{"formula": "amorphous Si3N4 surface with 4.3 NH2 nm⁻² and 4.3 NH nm⁻²", "case": "tricarbonyl(trimethylenemethane)ruthenium adsorbed on a full inhibitor layer of pivalic acid (bound by tBuCOOH + NH2* → C5H9O2* + NH3; 3.4 per nm²), less one molecule per cell,, surface cell area 1.16 nm²", "xc": "ωB97M-V//r²SCAN+rVV10", "remark": "not checked against measurements; one patch of a glass that a learned potential made; the slab has a lower form", "molecular adsorption energy (negative if bound) [eV]": -0.82}
{"formula": "hydroxylated α-cristobalite SiO2(101) (single silanols, 4.9 OH/nm²)", "case": "Si atom (in a molecule with no bond to the surface; bonded to 2 H and 2 N) of intact adsorbed SiH2(NHtBu)2, at a coverage of 0.61/nm²", "xc": "r²SCAN ΔSCF on r²SCAN+rVV10 geometries", "remark": "not checked against measurements", "core-level Si 2p3/2 binding-energy shift (relative to Si bonded to 2 H and 2 N in gaseous SiH2(NHtBu)2) [eV]": 0.59, "initial-state part of the Si 2p3/2 shift (relative to Si bonded to 2 H and 2 N in gaseous SiH2(NHtBu)2) [eV]": 1.25, "final-state (screening) part of the Si 2p3/2 shift (relative to Si bonded to 2 H and 2 N in gaseous SiH2(NHtBu)2) [eV]": -0.66}
{"formula": "Al2O3/Al0.25Ga0.75N(0001)", "case": "Al atom (bonded to 1 F at 1.69 Å, 2 O at 1.74 to 1.81 Å and 1 N at 1.82 Å; bonded to the added F; 0.7 Å into the amorphous Al2O3 from the interface at the N face (000-1) of Al0.25Ga0.75N) at an O vacancy with added 2 F (charge 0; 1.2 Å into the amorphous Al2O3 from the interface at the N face (000-1) of Al0.25Ga0.75N) in a stack", "xc": "r²SCAN ΔSCF on HSE06 geometries", "remark": "atoms' shifts narrowly missed their lab check; one small model of the interface; the glass has partly ordered; the frozen core made Al's shifts 12% off in test molecules; includes this model's interface dipole", "core-level Al 2p binding-energy shift (relative to the mean line inside the Al0.25Ga0.75N without the defect) [eV]": 1.40}
{"formula": "gaseous Co(SiH2Cl)(tmeda)Cl", "case": "tmeda: tetramethylethylenediamine", "xc": "PW6B95-D3(BJ)//ωB97X-D3(BJ)", "energy of the doublet relative to the quartet [kJ/mol]": 35.7}
{"formula": "6-atom Ta cluster on bare θ-TaN(0001), ending in Ta", "case": "minimum-energy configuration found, non-reacted with the surface", "xc": "r²SCAN+rVV10", "remark": "this method missed its lab check; a larger cell may hold a lower, longer shape; the program warned about an electronic state; the slab's magnetism may be an artefact", "binding energy per atom against isolated adatoms (positive if bound) [eV]": 0.66, "energy to detach one atom as an isolated adatom [eV]": 1.02, "energy per atom relative to the bulk metal [eV]": 0.60, "binding energy per atom against free atoms (positive if bound) [eV]": 7.70, "energy to split into adsorbed clusters of 4 and 2 atoms [eV]": 1.13, "energy to split into adsorbed clusters of 3 and 3 atoms [eV]": 1.32}
{"formula": "non-crystalline SiCN hydrogenated to 21 at.% H (cell formula Si46N32C26H28)", "case": "one HCl molecule, at the minimum-energy site of one simulation cell, centre 2.68 Å from the closest atom of the guest-free glass, closest contact H···N = 1.68 Å", "xc": "rev-vdW-DF2 on r²SCAN+rVV10 geometries", "remark": "not checked against measurements; the glass is a bond-switching model; for the intact gas, which may also react with the glass", "solution energy (from the free gas, negative if bound) [eV]": -0.59}
{"formula": "gas-phase dissociative electron attachment e⁻ + EtSH → CH3CH2S + H⁻", "case": "parent molecule: ethanethiol", "xc": "ωB97M-V//ωB97X-D3(BJ)", "remark": "not checked against measurements", "thermochemical threshold energy at 0 K [eV]": 2.91}
{"formula": "gas-phase ion-pair formation e⁻ + PH2(NHMe) → PH2⁻ + NHMe⁺ (rearranged) + e⁻", "xc": "r²SCAN-D4//ωB97X-D3(BJ)", "remark": "not checked against measurements", "thermochemical threshold energy at 0 K [eV]": 7.82}
{"formula": "silicon-I", "case": "nitrogen-bismuth pair (N_{i}–Bi_{Si}), q = +2, point group Cs", "xc": "r2SCAN meta-GGA", "mean distance from N to 2 Si neighbours (for the defect's N, 64-site cell, one k-point) [Å]": 1.719, "net spin moment [μB]": 0}
{"formula": "OH-covered Cu2O(100) (5.6 bridging OH per nm²), a model for native Cu oxide", "case": "reaction Ru(tmm)(CO)3 → Ru(tmm)(CO)2* + CO (Ru(tmm)(CO)3 = tricarbonyl(trimethylenemethane)ruthenium) at a full inhibitor layer of aniline (bound by aniline + OH* → C6H6N* + H2O; 4.2 per nm²), 1.43 nm² surface unit cell, gas-phase pressure of 10 Pa", "xc": "transition-state theory on optB88-vdW//r²SCAN+rVV10", "remark": "not checked against measurements; from a constrained structure, not a true saddle; with estimated vibrations", "log10 of the rate constant of the reaction from the adsorbed state in s⁻¹ (250 °C)": -28.1}
{"formula": "scission of surface-bound CH3C into surface-bound CH3 and a carbon adatom on the Al termination of Al3Ti(110)", "xc": "harmonic transition-state theory on r²SCAN+rVV10//rev-vdW-DF2", "remark": "the same calculation in rev-vdW-DF2 missed its lab check on barriers", "log10 of the forward rate constant in s⁻¹ (200 °C)": -5.8, "log10 of the forward rate constant in s⁻¹ (300 °C)": -2.5, "log10 of the forward rate constant in s⁻¹ (400 °C)": -0.2}
{"formula": "non-crystalline In–Ga–Zn oxide with [In]:[Ga]:[Zn] = 2:1:1", "case": "O atom (bonded to 3 In and 1 Ga; 2.97 Å from the defect) at interstitial H (charge -1; as H on metal; nearest metals Ga at 1.9 Å, In at 2.0 Å, Zn at 2.5 Å, In at 3.0 Å and In at 3.1 Å)", "xc": "r2SCAN meta-GGA", "remark": "such values missed their lab check; a learned potential made the glass; usually not the lowest form at this charge", "quadrupole coupling C_Q of ¹⁷O [MHz]": 3.43, "field-gradient asymmetry η": 0.55}
{"formula": "the aqueous reaction HF + B(OH)2(NHSiH3) → SiH3(NH2) + BF(OH)2", "case": "undissociated molecules at 1 mol/L in pure water, no explicit solvent", "xc": "ωB97M-V/C-PCM//B3LYP-D4", "remark": "ωB97M-V favors borates' fluorination far too much, to judge by measurements", "Gibbs energy of reaction at 25 °C [kJ/mol]": -41.1}
{"formula": "thermal ALD of TiSi2 on Si-terminated C54-TiSi2(111) from Ti(N(CH3)2)3Cp, then SiH3N(CH3)2", "case": "doses: 10 Pa for 2 s then 100 Pa for 10 s, with 5 s purges", "xc": "a mean-field microkinetic model on RPBE//rev-vdW-DF2 (worse than guessing on published processes)", "remark": "this model missed its lab check; the model has no sink for the precursor's carbon, so any that stays limits growth; saturation is unsure, as dense layers rebuild the surface; no growth of TiSi2, with solid SiC favoured; that may be false, as this functional puts deposition too far uphill", "net Si growth per cycle (100 °C) [atoms/nm²]": 0.00, "net Ti growth per cycle (100 °C) [atoms/nm²]": 0.00}
{"formula": "3C-SiC", "sg": "F-43m", "case": "interstitial N, in the growth that favours it most, with chemical potentials relative to the elements of -1.79 eV for N", "xc": "r²SCAN with HSE06 band edges", "remark": "a lower state may be missing; an unsure finite-size correction; not checked against measurements", "formation energy with Fermi level at valence band top (charge +3) [eV]": 4.67}
{"formula": "hydroxylated m-HfO2(-111) with terminal and bridging OH coverages of 2.3 and 2.3 nm⁻²", "case": "Cl atom (in ClF, which has no bond to the surface; bonded to F) of reacted ClF3 (split into ClF2 (on Hf) and F (on Hf)), at a coverage of 0.76/nm²", "xc": "r²SCAN on r²SCAN+rVV10 geometries", "remark": "other products may be lower; less sure, as electrons probably drifted into a level that the hole pulls down", "Bader charge of Cl (with the core hole, counting its charge) [e]": 0.68, "adsorbate's gain of Bader electrons with the core hole (which overstates the charge transfer)": 0.39}
{"formula": "AlHF2(ads) on NiAl(110) with Al/Ni termination", "xc": "RPBE//rev-vdW-DF2", "remark": "the same calculation in rev-vdW-DF2 missed its lab check on binding energies", "harmonic free energy of adsorption at 10 Pa (200 °C) [eV]": -0.02, "harmonic free energy of adsorption at 10 Pa (300 °C) [eV]": 0.23, "harmonic free energy of adsorption at 10 Pa (400 °C) [eV]": 0.49}
{"formula": "C (carbon)", "sg": "Fd-3m, #227", "case": "substitutional niobium impurity (Nb_{C}), defect conc. 1E20/cm3, q = -1, 2 unpaired e⁻, excl. free-carrier scattering", "xc": "HSE06 (partly with r²SCAN force constants) + T-matrix and Boltzmann transport", "remark": "the same calculation in r2SCAN missed its lab check on dopants that give free carriers; leaves out scattering by the defect's spin or reorientation; from a small supercell, whose images affect the defect strongly", "mean phonon-defect scattering rate from the mass change alone (4 THz) [ns⁻¹]": 2.8, "mean phonon-defect scattering rate from the mass change alone (6 THz) [ns⁻¹]": 31, "mean phonon-defect scattering rate from the mass change alone (8 THz) [ns⁻¹]": 450, "mean phonon-defect scattering rate from the mass change alone (12 THz) [ns⁻¹]": 160, "mean phonon-defect scattering rate from the mass change alone (16 THz) [ns⁻¹]": 68, "mean phonon-defect scattering rate from the mass change alone (24 THz) [ns⁻¹]": 75}
{"formula": "rutile GeO2", "sg": "P42/mnm", "case": "F on O's site next to N on O's site, in its lowest form at each charge", "xc": "r2SCAN meta-GGA", "remark": "not checked against measurements", "relaxation volume (charge 0) [Å³]": 3.6, "slope of the formation energy with tensile biaxial strain in the (001) plane (charge 0) [meV/%]": -70, "slope of the formation energy with tensile strain under uniaxial stress along [100] (charge 0) [meV/%]": -18}
{"formula": "reaction ScCp2Cl* → Sc(cyclo[CCHCHCHCH])CpCl* + H* on Al/Sc-terminated Al3Sc(111)", "xc": "harmonic transition-state theory on optB88-vdW//rev-vdW-DF2", "remark": "the same calculation in rev-vdW-DF2 missed its lab check on barriers", "log10 of the forward rate constant in s⁻¹ (200 °C)": 7.0, "log10 of the forward rate constant in s⁻¹ (300 °C)": 7.9, "log10 of the forward rate constant in s⁻¹ (400 °C)": 8.6, "log10 of the backward rate constant in s⁻¹ (300 °C, per site at unit coverages)": -0.2, "log10 of the reaction probability per collision from the gas (300 °C)": 0.0}
{"formula": "(110) 180° domain wall in tetragonal PbTiO3", "case": "-1% in-plane biaxial strain, polar axis out of plane", "xc": "DFT (PBEsol)", "remark": "not checked against measurements", "wall energy [mJ/m²]": 235.2, "barrier for the whole wall to move one step [mJ/m²]": 284.0, "change in polarization across the wall [μC/cm²]": 224.8}
{"formula": "dissociative electron attachment to gas-phase CF3OCH3 producing CF3O⁻ and CH3", "case": "parent molecule: methyl trifluoromethyl ether", "xc": "B2GP-PLYP-D3(BJ)//ωB97X-D3(BJ)", "remark": "not checked against measurements", "thermochemical threshold energy at 0 K [eV]": -0.45}
{"formula": "conversion of adsorbed CH2CH and adsorbed oxygen into adsorbed CH2C and adsorbed OH on Ir(111)", "xc": "harmonic transition-state theory on optB88-vdW//rev-vdW-DF2", "remark": "the same calculation in rev-vdW-DF2 missed its lab check on barriers", "log10 of the forward rate constant in s⁻¹ (200 °C, per site at unit coverages)": 0.7, "log10 of the forward rate constant in s⁻¹ (300 °C, per site at unit coverages)": 2.9, "log10 of the forward rate constant in s⁻¹ (400 °C, per site at unit coverages)": 4.5, "log10 of the backward rate constant in s⁻¹ (300 °C, per site at unit coverages)": 1.5}
{"formula": "the Σ51 (117)[1-10] symmetric tilt grain boundary in rock-salt TiN", "xc": "DFT (PBEsol)", "remark": "not checked against measurements", "work of separation [J/m²]": 1.64}